DFT results

A pair of boron and hydrogen interstitials in Ru (P6₃/mmc) (96-site cell, d(B–H) = 3.49 Å, 1 host neighbor in common, CN(B–Ru) = 6, CN(H–Ru) = 6) was studied in DFT-r2SCAN (remark: not checked against measurements), where its binding energy (positive for attraction) equals -0.035 eV. Within r²SCAN molecular dynamics, the recoil ejection of HF from the surface of initially clean asymmetric-dimer Ge(100)-p(2×2) with HF added to a coverage of 6.3 × 10¹⁴ cm⁻² (single-trajectory MD, 1.415 eV outward-normal recoil of the intact HF, which has no covalent bonds to the surface and F outermost, 1.28 nm² cell, 0 K) (remark: may be off, as the trajectory didn't conserve energy well) is found to have a normal component of the HF kinetic energy after 136.3 fs of 0.38 eV, a normal component of the HF kinetic energy after 163.3 fs of 0.33 eV and a normal component of the HF kinetic energy after 191.8 fs of 0.29 eV. Within HISS, an O vacancy with added H near the interface of SiO₂ on the polar faces of 4H-SiC (5.0 Å into the a-SiO₂ from interface 1, (0001) Si face of 4H-SiC in contact with SiO₂) (remark: one site in one model; one charge is only metastable; the same calculation in HSE06 missed its lab check) is found to have a trap energy ET − EV for the 0/-1 transition, with EV of 4H-SiC of 3.83 eV. the reaction Mo((CH3)3CN)2(N(CH3)2)2* → Mo((CH3)3CN)2(CH3NCH2)(N(CH3)2)* + H* on Mo(321) precovered with 1.8 (CH3)3CN per nm² (1.67 nm² cell) was studied in harmonic transition-state theory on RPBE//rev-vdW-DF2 (remark: it may split as it lands; may be too fast, as any rise to the separated fragments isn't counted; the reactant is unbound in this method, so this means little), where its lg(k_fwd/s⁻¹) at 200 °C equals -7.2, its lg(k_fwd/s⁻¹) at 300 °C equals -3.8 and its lg(k_fwd/s⁻¹) at 400 °C equals -1.4. A vacant scandium site (Va_Sc) in C-type Sc₂O₃ (at the Sc site with 6 O neighbors (average distance 2.12 Å), spin moment 0 μB in the +1 charge state and 1 μB in the 0 charge state) was studied in DFT-HSE06 (remark: the spin is unsure; may be a broken-symmetry spin state; such barriers missed their lab check, and real ones can be far lower), where its classical barrier to hole trapping by the defect in charge state 0, from configuration-coordinate curves equals 0.00 eV and its hole capture barrier from Marcus theory (initial charge state 0) equals 0.01 eV. Within DFT-PBEsol, a kink in the step along [1-11] on the (110) surface of RuAl (Pm-3m) (unreconstructed, from the vicinal (6 5 -2) surface with kinks 8.6 Å apart and terraces 8.0 Å wide, the sort of kink that has 0.5 more Al atoms than the crystal and its terraces would have, for the Al atom with 13 neighbours within 3.09 Å) is found to have an outward displacement from the bulk position normal to the vicinal surface of 0.05 angstrom and a mean bond-length relaxation (d − d_bulk)/d_bulk of 0.0 %. H₃PO₄-promoted aqueous Ge-Ge hydrolysis in germanium modeled as the GeH(GeH₃)(OH)-GeH₃ cluster (microsolvated by 3 additional H2O, c(etchant) = 1 mol/L, direct path without an adduct) was studied in ωB97M-V/SMD//B3LYP-D4 (remark: this method missed its lab check; the change with temperature is unreliable; ωB97M-V's barriers for Ge and SiGe are far above those from measured etch rates), where its Gibbs free energy barrier at 80 °C (largest rise from the reactants or any preceding minimum) equals 160.4 kJ mol⁻¹, its base-10 logarithm of the per-bond Eyring rate in s⁻¹ at 80 °C and an etchant concentration of 1 mol L⁻¹ equals -10.9, its Gibbs free energy barrier at 160 °C (largest rise from the reactants or any preceding minimum) equals 176.7 kJ mol⁻¹ and its base-10 logarithm of the per-bond Eyring rate in s⁻¹ at 160 °C and an etchant concentration of 1 mol L⁻¹ equals -8.4. Within RPBE on rescaled r²SCAN geometries, a suspended 0.86 nm diameter [110]-oriented nanowire of TiAl₃ (I4/mmm) (Al3Ti-type (D022), 20 atoms per axial period, composition Al₁₅Ti₅, 300 K, transport along the wire) (remark: not checked against measurements) is found to have a G_ball (ΔEF = -0.2 eV) of 3.03 G₀, a G_ball (ΔEF = -0.1 eV) of 3.67 G₀, a G_ball (ΔEF = +0.1 eV) of 3.30 G₀ and a G_ball (ΔEF = +0.2 eV) of 3.03 G₀. Within HSE06 on r²SCAN geometries, an O atom (neighbours Ga at 1.87 Å (which has 4 O), Zn at 1.91 Å (3 O), In at 2.18 Å (5 O), In at 2.48 Å (6 O); 2.47 Å from the defect) at an O vacancy (charge +2; the missing O was bonded to 2 In, 1 Ga and 1 Zn; nearest metals In at 2.3 Å, In at 2.3 Å, Ga at 2.3 Å, Zn at 2.4 Å and Ga at 3.6 Å) in amorphous mixed oxide of indium, gallium and zinc in the atomic proportions 3:2:1 (remark: such values missed their lab check; a learned potential made the glass; includes a lasting rearrangement of the glass) is found to have a nuclear quadrupole coupling constant C_Q of ¹⁷O of -2.01 MHz and an asymmetry parameter η of the electric field gradient tensor of 0.29. Within PBEsol on HSE06 geometries, Bi on Si's site next to Pt on Si's site in diamond cubic Si (Fd-3m) (charge 0, spin 1/2, about Cs symmetry) (remark: the ground state is unsure) is found to have a spin population summed over all Bi atoms of 0.10 electrons, a spin population summed over all Pt atoms of 0.17 electrons and a spin population summed over all Si atoms of 0.73 electrons. The phosphorus–phosphorus complex (P_C–P_Si) in 4H-SiC (hexagonal C site plus cubic (k) Si site, M(q = +2) = 0 μ_B, M(q = +1) = 1 μ_B) was studied in DFT-HSE06 (remark: one charge is never the lowest (negative U); the pair isn't bound at some charges; such barriers missed their lab check, and real ones can be far lower), where its classical barrier to hole trapping by the defect in charge state +1, from configuration-coordinate curves equals 0.98 eV. Within r²SCAN-D4//ωB97X-D3(BJ), the reactant-side complex (gas-phase ligand exchange, Al(CH₃)₂Cl + SnCl₄ → Al(CH₃)Cl₂ + Sn(CH₃)Cl₃) (S = 0) (remark: not checked against measurements) is found to have a 298 K enthalpy referenced to the isolated reactants of -40.2 kJ mol⁻¹.